DFT results

compound; space group; functional; magnetic moment [μB per atom]
Hf6Zr3N; P63/mcm; r2SCAN; 0.00
CsAuTe; Pmma; r2SCAN; 0.00
MgZr2; R-3m; r2SCAN; 0.00
Ba3Pb2S7; P21/c; r2SCAN+rVV10; 0.00